Task: estimate the PBEsol result for Al2Ru3W in P4/mmm.
Answer: lowest optical phonon at the zone centre (negative if imaginary) 108.5 cm⁻¹

Task: estimate the PBEsol result for Ag3GeS4 in Pmn21.
Answer: lowest optical phonon at the zone centre (negative if imaginary) 38.13 cm⁻¹

Q: What does SevenNet-0 (machine-learned potential) give for Pd2Cu2InSn in I4mm?
A: The lowest optical phonon at the zone centre (negative if imaginary) is 55.70 cm⁻¹.

Q: What does PBEsol give for KCs4H5 in R-3m?
A: The lowest optical phonon at the zone centre (negative if imaginary) is 26.47 cm⁻¹.

Task: estimate the PET-OMat-S+D3(BJ) (machine-learned potential) result for Mg2VI6 in P-31m.
Answer: lowest optical phonon at the zone centre (negative if imaginary) 59.25 cm⁻¹

Q: What does PET-OMAD-S (machine-learned potential) give for Zr4CSb2As in P-3m1?
A: The lowest optical phonon at the zone centre (negative if imaginary) is 86.35 cm⁻¹.

Q: What does MACE-MPA-0 (machine-learned potential) give for Al4P2AsSb in P3m1?
A: The lowest optical phonon at the zone centre (negative if imaginary) is 57.10 cm⁻¹.

Q: What does PET-OMAD-S (machine-learned potential) give for PdLaGe2Si in I4mm?
A: The lowest optical phonon at the zone centre (negative if imaginary) is 82.15 cm⁻¹.